Task: estimate the r2SCAN meta-GGA result for VMnLi2Se4 in P2/m, monoclinic.
Answer: mean atoms-in-molecules (AIM) basin volume for Li 3.8 Å³, mean atoms-in-molecules (AIM) basin volume for Mn 11.1 Å³, mean atoms-in-molecules (AIM) basin volume for V 10.7 Å³ and mean atoms-in-molecules (AIM) basin volume for Se 30.3 Å³

Task: estimate the r2SCAN meta-GGA result for GaCoTb3S7 in P63, hexagonal.
Answer: mean atoms-in-molecules (AIM) basin volume for Tb 16.0 Å³, mean atoms-in-molecules (AIM) basin volume for Co 10.6 Å³, mean atoms-in-molecules (AIM) basin volume for Ga 11.4 Å³ and mean atoms-in-molecules (AIM) basin volume for S 25.2 Å³

Q: What does r2SCAN meta-GGA give for Sn4RuCo in I422, tetragonal?
A: The mean atoms-in-molecules (AIM) basin volume for Co is 13.8 Å³, the mean atoms-in-molecules (AIM) basin volume for Ru is 18.4 Å³ and the mean atoms-in-molecules (AIM) basin volume for Sn is 20.6 Å³.

Q: What does r2SCAN+U+rVV10 give for K2Hg2NiBr8 in C2/m?
A: The mean atoms-in-molecules (AIM) basin volume for K is 21.3 Å³, the mean atoms-in-molecules (AIM) basin volume for Hg is 24.1 Å³, the mean atoms-in-molecules (AIM) basin volume for Ni is 12.3 Å³ and the mean atoms-in-molecules (AIM) basin volume for Br is 35.2 Å³.

Q: What does r2SCAN+rVV10 give for NiCeBaSe4 in P21/m, monoclinic?
A: The mean atoms-in-molecules (AIM) basin volume for Ba is 26.5 Å³, the mean atoms-in-molecules (AIM) basin volume for Ce is 20.1 Å³, the mean atoms-in-molecules (AIM) basin volume for Ni is 13.2 Å³ and the mean atoms-in-molecules (AIM) basin volume for Se is 30.6 Å³.

Task: estimate the r2SCAN meta-GGA result for Rb2KHg3F12 in P-1.
Answer: mean atoms-in-molecules (AIM) basin volume for Rb 27.2 Å³, mean atoms-in-molecules (AIM) basin volume for K 19.5 Å³, mean atoms-in-molecules (AIM) basin volume for Hg 17.0 Å³ and mean atoms-in-molecules (AIM) basin volume for F 16.5 Å³

Q: What does r2SCAN meta-GGA give for V3MnNa3S8 in R-3m, rhombohedral?
A: The mean atoms-in-molecules (AIM) basin volume for Na is 9.1 Å³, the mean atoms-in-molecules (AIM) basin volume for Mn is 9.3 Å³, the mean atoms-in-molecules (AIM) basin volume for V is 9.7 Å³ and the mean atoms-in-molecules (AIM) basin volume for S is 27.2 Å³.

Task: estimate the r2SCAN+rVV10 result for Ag2CeLaSb4 in P4mm, tetragonal.
Answer: mean atoms-in-molecules (AIM) basin volume for La 22.8 Å³, mean atoms-in-molecules (AIM) basin volume for Ce 21.7 Å³, mean atoms-in-molecules (AIM) basin volume for Ag 20.2 Å³ and mean atoms-in-molecules (AIM) basin volume for Sb 30.5 Å³

Q: What does r2SCAN+rVV10 give for C12H20CoN10O6 in P-1, triclinic?
A: The mean atoms-in-molecules (AIM) basin volume for Co is 9.2 Å³, the mean atoms-in-molecules (AIM) basin volume for C is 9.7 Å³, the mean atoms-in-molecules (AIM) basin volume for O is 17.5 Å³, the mean atoms-in-molecules (AIM) basin volume for N is 13.7 Å³ and the mean atoms-in-molecules (AIM) basin volume for H is 3.4 Å³.

Task: estimate the r2SCAN+rVV10 result for NpK3Sb3Se8 in R-3m, rhombohedral.
Answer: mean atoms-in-molecules (AIM) basin volume for K 22.2 Å³, mean atoms-in-molecules (AIM) basin volume for Np 20.4 Å³, mean atoms-in-molecules (AIM) basin volume for Sb 22.3 Å³ and mean atoms-in-molecules (AIM) basin volume for Se 37.0 Å³

Q: What does r2SCAN+rVV10 give for K6OCl3 in R-3c, rhombohedral?
A: The mean atoms-in-molecules (AIM) basin volume for K is 23.7 Å³, the mean atoms-in-molecules (AIM) basin volume for O is 19.3 Å³ and the mean atoms-in-molecules (AIM) basin volume for Cl is 40.3 Å³.

Q: What does r2SCAN meta-GGA give for Al2FeS4 in Fd-3m, cubic?
A: The mean atoms-in-molecules (AIM) basin volume for Fe is 13.4 Å³, the mean atoms-in-molecules (AIM) basin volume for Al is 4.6 Å³ and the mean atoms-in-molecules (AIM) basin volume for S is 25.8 Å³.

Q: What does r2SCAN meta-GGA give for SnRhRuHf in I-4m2, tetragonal?
A: The mean atoms-in-molecules (AIM) basin volume for Hf is 12.6 Å³, the mean atoms-in-molecules (AIM) basin volume for Ru is 18.8 Å³, the mean atoms-in-molecules (AIM) basin volume for Rh is 18.4 Å³ and the mean atoms-in-molecules (AIM) basin volume for Sn is 16.6 Å³.

Task: estimate the r2SCAN meta-GGA result for ZnPd14Ni in Amm2, orthorhombic.
Answer: mean atoms-in-molecules (AIM) basin volume for Ni 11.4 Å³, mean atoms-in-molecules (AIM) basin volume for Pd 15.2 Å³ and mean atoms-in-molecules (AIM) basin volume for Zn 11.1 Å³

Q: What does r2SCAN+rVV10 give for Ga2IrBa2 in R-3m, rhombohedral?
A: The mean atoms-in-molecules (AIM) basin volume for Ba is 42.5 Å³, the mean atoms-in-molecules (AIM) basin volume for Ir is 28.4 Å³ and the mean atoms-in-molecules (AIM) basin volume for Ga is 20.8 Å³.

Task: estimate the r2SCAN meta-GGA result for YbNi2Sn in Fm-3m.
Answer: mean atoms-in-molecules (AIM) basin volume for Yb 13.8 Å³, mean atoms-in-molecules (AIM) basin volume for Ni 15.3 Å³ and mean atoms-in-molecules (AIM) basin volume for Sn 20.7 Å³